Calculated properties

Formula; Symmetry; System; Method; Remark; Result
bare Ru(0001) versus methylated amorphous SiO2 (a model of SiOCH), with 2.8 Si-CH3 and 1.4 OH per nm²; -; "initial uptake of tricarbonyl(trimethylenemethane)ruthenium after the inhibitor butanal (100 Pa; a layer with a one-molecule gap in each cell wherever it stays), precursor at 10 Pa"; transition-state theory on r2SCAN+rVV10 (no better than guessing on published processes); "this method missed its lab check on sticking probabilities; first steps on ideal surfaces, not a film's selectivity; one patch of a glass that a learned potential made; the limits are for a further step that takes 1 s or no time; the slab may have a lower form; this approach missed its lab check on selectivity; uptake on Ru(0001) is rough; uptake on SiOCH may be too low"; "minimum log10 ratio of the uptake rate on Ru(0001) to that on SiOCH at 250 °C 9.0; minimum log10 ratio of the uptake rate on Ru(0001) to that on SiOCH at 350 °C 7.7; upper limit of log10(R_Ru(0001)/R_SiOCH) for uptake at 250 °C 10.4; upper limit of log10(R_Ru(0001)/R_SiOCH) for uptake at 350 °C 11.0"
2×1-reconstructed (100) face of silicon with one hydrogen atom chemisorbed on every dimer atom; -; gain peak (mostly the antisymmetric deformation of CH3 bonded to C) in the infrared difference spectrum (after less before, reacting groups only, field normal to the surface, 20 cm-1 line width) of the step Si-H* + Si(nPr)(OMe)3 → Si-Si(nPr)(OMe)2* + MeOH, 1.2 nm² cell; r2SCAN+rVV10; the product may have lower forms; harm. freq. 1482 cm^-1
tetragonal (P42/nmc) ZrO2 with Ga on 12.5% of the cation sites and Nb on 12.5% of the cation sites; -; stress-free, one quasi-random Zr24Ga4Nb4O64 cell; r2SCAN+rVV10; "the tetragonal cell is distorted, and is tetragonal only on average; the cell is held, and may deform if free"; "mean Born effective charge on Ga atoms 3.51 e; mean Born effective charge on Zr atoms 5.41 e; mean Born effective charge on Nb atoms 6.31 e; mean Born effective charge on O atoms -2.64 e"
yttrium palladium germanide YPd2Ge; Pnma, orthorhombic; r2SCAN structure, axes c < b < a; PBEsol + Boltzmann transport with a constant mean free path; "the same calculation in r2SCAN missed its lab check; so anisotropic that a polycrystal's value can lie far from the mean"; "ordinary Hall coefficient R_0 at 295 K in a weak field parallel to a (negative for electron-like carriers) -1.77 ×10⁻¹⁰ m³/C; ordinary R_H (B ∥ b, B → 0, 295 K) 1.93 ×10⁻¹⁰ m³/C; ordinary part of the weak-field Hall coefficient at 295 K for H//c (R_H < 0 if electron-like) -10.8 ×10⁻¹⁰ m³/C; low-field ordinary Hall constant at 295 K, averaged over field directions (positive if hole-like) -3.54 ×10⁻¹⁰ m³/C"